Simulation summary

Crystal, Functional, Remark, Alloy formation energy referenced to the Fm-3m phases of gold and silver [meV/atom]
Cu3Au-type AuAg3, EAM (force field), -, 10.36
L12 Au3Ag, r²SCAN, doubtful: it includes the strain energy of another functional's geometry, -62.65